Sc2Mo4Al3C3 [Cmcm] by r2SCAN → states at the Fermi level 0.56 per eV per atom